Calculated properties

Compound & Symmetry & Functional & n-type carrier mobility at 900 K computed with AMSET [cm2/V·s] & (S²σ)_max (n-type, T = 900 K, AMSET) [μW/(cm K²)] & n-type Seebeck coefficient S (10¹⁹ cm⁻³, 900 K, AMSET) [μV/K] & Peak dimensionless figure of merit for electron carriers at 900 K with an assumed phonon thermal conductivity κ$_{ph}$ & Electron drift mobility along the second-best axis at T = 900 K from AMSET [cm2/V·s] & Intrinsic electron–polar-phonon scattering rate at 900 K [per ps] \\
\hline
In16O17 & Amm2 & AMSET without the carriers' screening of phonons (r2SCAN's bands fitted to HSE06's, with spin-orbit coupling) & 16 & 1.6 & -243 & 0.13 & 18 & 230.9 \\